Task: estimate the r²SCAN+rVV10 result for PtSbS (No. 198).
Answer: E_f -0.47 eV per atom

Q: What does r2SCAN meta-GGA give for Li2CuBSb2 (No. 115)?
A: The crystallographic density Dx is 5.58 g/cm³, the formation energy ΔEcp relative to the most competing phases is 245 meV per atom, the atomization energy per atom is 3.15 eV per atom and the total DOS at the Fermi energy is 0.08 per eV per atom.

Task: estimate the DFT (PBE) result for BaSbSe2I (No. 63).
Answer: E_f -1.03 eV per atom

Task: estimate the r2SCAN meta-GGA result for Ra2ScSbO6 (No. 225).
Answer: total (electronic + ionic) dielectric constant 20.2